Crystal	Method	Remark	Result
single Ir adatom at a B-type step on Ir(111) with 50% Ti in the edge row, at every other site	transition-state theory on RPBE with r2SCAN+rVV10's prefactor	the same calculation in r2SCAN+rVV10 missed its lab check on barriers; the adatom is metastable, as it's lower once it enters or rearranges the surface; the added element's arrangement is assumed	rate per path of hopping on the terrace (25 °C) 400000 s⁻¹; rate per path of hopping on the terrace (100 °C) 9.4e+06 s⁻¹; rate per path of hopping on the terrace (250 °C) 3.4e+08 s⁻¹; rate per path of hopping on the terrace (400 °C) 2.5e+09 s⁻¹
lone rhodium adatom at an A step on Rh(111) whose edge has aluminum in every second site	transition-state theory on PBEsol	the same calculation in r2SCAN+rVV10 missed its lab check on barriers; the added element's arrangement is assumed; only a scale, as the barrier is under 3 kT	rate per path of hopping on the terrace (400 °C) 1.5e+11 s⁻¹